Zr substituting for one N atom in the outermost layer of the TiN(100) surface, Zr relaxes off the site by BEEF-vdW on rescaled rev-vdW-DF2 geometries (remark: the same calculation in rev-vdW-DF2 missed its lab check on pure metals; metastable, as the impurity lies lower away from the site) => substitution energy (Zr taken from solid Zr, N returned to gaseous NH3 minus 3/2 H2) 4.68 eV, segregation energy (from the like site 4.3 Å deep, negative if this site is favored) -5.94 eV
substitutional I on the Ta site 3.3 Å below the N-terminated ε-TaN(10-11) surface by BEEF-vdW on rescaled rev-vdW-DF2 geometries (remark: the same calculation in rev-vdW-DF2 missed its lab check on pure metals) => substitution energy (I taken from gaseous HI minus ½ H2, Ta returned to solid Ta) 7.57 eV